Compound, Symmetry, Case, Method, Result
Ca3Sc2HfAs6, C2/m, "(010) facet, 11.8 Å thick film", r2SCAN+SOC, calculated band gap 0.66 eV
Sc4PAsBi2, P2/m, "V_Sc[0] (next to 2 As, 3 Bi and 1 P), simulation box of 32 atoms", PBEsol, electronic density of states near the Fermi level (within about 0.4 eV) 0.419 states/eV per atom